First-principles data

Calculations on the transition state of the gas-phase ligand exchange SiH2Cl2 + Al(N(CH3)2)3 → SiHCl2N(CH3)2 + AlH(N(CH3)2)2 (S = 0 pathway, step 2 of 2) with ωB97X-D3(BJ) yield a d(Al–H) for the bond formed by the reaction of 1.81 Å and a bond order (Mayer) of the Al–H bond formed on going from reactants to products of 0.38.
With ωB97X-D3(BJ), we obtain for gaseous AlH3(py)⁻ (doublet, anion of: trihydrido(pyridine)aluminium) an Al(center)–H(ligand) distance of 1.634 Å, an aluminum–nitrogen distance of 1.919 Å, a narrowest H–Al–H angle of 111 degrees, a maximum bond angle θ(H-Al-H) of 114 degrees, a smallest H–Al–N valence angle of 105 degrees and a max. bond angle H-Al-N of 109 degrees.
With ωB97X-D3(BJ), we obtain for the homogeneous gas-phase silylation step AlH(CH3)2 + Si2Cl6 → Al(SiCl3)(CH3)2 + SiHCl3 an internuclear separation of the reacting Al–H bond in the first reactant of 1.59 Å, a first-reactant Mayer bond order for the Al–H bond that undergoes reaction of 0.94, a Hirshfeld partial charge on the Al atom of the first reactant of 0.55 e, a Si-Si bond length (reacting bond, second reactant) of 2.31 Å, a Si–Si Mayer BO (reacting bond of reactant 2) of 0.90 and a Hirshfeld charge q(Si) at the reaction centre of the second reactant of 0.24 e.
With ωB97X-D3(BJ), we obtain for gaseous AlH3(PH3) (name: trihydrido(phosphine)aluminium) an Al(center)–H(ligand) distance of 1.595 Å, an aluminum–phosphorus distance of 2.508 Å, a H–Al–H angle of 118 degrees and an angle subtended at Al by H and P of 97 degrees.
Calculations on gaseous AlH(OH) (name: hydrido(hydroxo)aluminium) with ωB97X-D3(BJ) yield an Al(center)–H(ligand) distance of 1.600 Å, an aluminum–oxygen distance of 1.705 Å and an angle subtended at Al by H and O of 114 degrees.
With ωB97X-D3(BJ), we obtain for an intermediate formed when AlH(CH3)2 undergoes gas-phase ligand exchange with AlI3 to yield Al(CH3)2I and AlHI2 (S = 0, new bonds formed and old bonds not yet broken) a d(Al–H) for the bond formed by the reaction of 1.67 Å and a bond order (Mayer) of the Al–H bond formed on going from reactants to products of 0.53.
Calculations on the saddle point for the gas-phase AlH(CH3)2 + SiH4 → Al(SiH3)(CH3)2 + H2 silylation reaction (S = 0 pathway) with ωB97X-D3(BJ) yield a breaking Al–H bond length of 1.73 Å, an order of the breaking aluminum-hydrogen bond from Mayer analysis of 0.52, a breaking H–Si bond length of 1.90 Å, an order of the breaking hydrogen-silicon bond from Mayer analysis of 0.33, an Al-Si distance (forming bond) of 2.61 Å and a Mayer's bond order for the nascent aluminum-silicon bond of 0.52.
With ωB97X-D3(BJ), we obtain for the reactant complex of the gas-phase ligand exchange MoH2Cp2 + Al(C2H5)3 → MoH(C2H5)Cp2 + AlH(C2H5)2 (singlet spin state) a d(Al–H) for the bond formed by the reaction of 1.99 Å and a bond order (Mayer) of the Al–H bond formed on going from reactants to products of 0.17.
With ωB97X-D3(BJ), we obtain for gaseous AlH2(NEtMe2)⁻ (singlet, anion of: (ethyldimethylamine)dihydridoaluminium) an Al(center)–H(ligand) distance of 1.711 Å, an aluminum–nitrogen distance of 2.424 Å, a H–Al–H angle of 96 degrees, a smallest H–Al–N valence angle of 84 degrees and a max. bond angle H-Al-N of 88 degrees.
With ωB97X-D3(BJ), we obtain for gaseous AlH2(NCO) (name: dihydrido(isocyanato)aluminium) an Al(center)–H(ligand) distance of 1.572 Å, an aluminum–nitrogen distance of 1.773 Å, a H–Al–H angle of 125 degrees and an angle subtended at Al by H and N of 118 degrees.
With ωB97X-D3(BJ), we obtain for the gas-phase exchange reaction of nickel acetylacetonate, Ni(acac)2, with AlH3 yielding NiH(acac) and AlH2(acac) (acac: acetylacetonate) an Al–H interatomic distance for the bond undergoing reaction in the second reactant of 1.59 Å, a Mayer bond order in reactant 2 of the Al–H bond involved in the reaction of 0.95 and an Al Hirshfeld charge (reactant 2) of 0.49 e.
With ωB97X-D3(BJ), we obtain for gaseous AlH(NEt2)⁻ (singlet, anion of: (diethylamido)hydridoaluminium) an Al(center)–H(ligand) distance of 1.706 Å, an aluminum–nitrogen distance of 1.869 Å and an angle subtended at Al by H and N of 95 degrees.
Calculations on gaseous AlH3(PMe3) with PBE0-D3(BJ) yield an Al-H bond length (central atom to ligand) of 1.605 Å, an Al-P bond length (central atom to ligand) of 2.445 Å, an IAO charge on the central Al of 0.31 e and a q(Al) of the central atom from Bader analysis of 2.22 e.
Calculations on gaseous AlH(nPr)⁺ (singlet, cation of: hydrido(propyl)aluminium) with ωB97X-D3(BJ) yield an Al(center)–H(ligand) distance of 1.553 Å, an Al(center)–C(ligand) distance of 1.913 Å and an angle subtended at Al by C and H of 170 degrees.
With ωB97X-D3(BJ), we obtain for gaseous AlH(CF3) (name: hydrido(trifluoromethyl)aluminium) an aluminum–hydrogen distance of 1.592 Å, an aluminum–carbon distance of 2.045 Å and an angle subtended at Al by C and H of 113 degrees.
Calculations on gaseous AlH(PH3) (name: hydrido(phosphine)aluminium) with ωB97X-D3(BJ) yield an Al(center)–H(ligand) distance of 1.675 Å, an aluminum–phosphorus distance of 2.663 Å and an angle subtended at Al by H and P of 70 degrees.